{"formula": "Sb-doped GaN (P63mc, 6.25% of N sites substituted, 2.7×10²¹ cm⁻³)", "case": "periodically doped with neutral impurities, r2SCAN cell parameters from before doping, excluding SOC", "xc": "HSE06 on r2SCAN geometries", "remark": "not checked against measurements; the valence band edge is ill-defined", "calculated mean energy of the lowest impurity band in the gap above the valence band edge [eV]": 0.23, "calculated E_IB,bottom − E_V for the lowest impurity band in the gap [eV]": -0.02, "calculated upper edge of the lowest in-gap impurity band above the VBM [eV]": 0.63, "filling of the lowest impurity band in the gap [%]": 100, "Sb-projected weight of the lowest gap impurity band [%]": 39, "Sb neighbor projection of the lowest in-gap impurity band [%]": 26}
{"formula": "O-site-doped In2O3 (Ia-3) with [I]/([I] + [O]) = 1.04% (4.8×10²⁰ cm⁻³)", "case": "periodically doped with neutral impurities, r2SCAN cell parameters from before doping, excluding SOC", "xc": "LAK on r2SCAN geometries", "remark": "not checked against measurements", "calculated mean energy of the lowest impurity band in the gap above the valence band edge [eV]": 0.07, "calculated E_IB,bottom − E_V for the lowest impurity band in the gap [eV]": 0.06, "calculated upper edge of the lowest in-gap impurity band above the VBM [eV]": 0.090, "filling of the lowest impurity band in the gap [%]": 100, "I-projected weight of the lowest gap impurity band [%]": 16, "I neighbor projection of the lowest in-gap impurity band [%]": 3}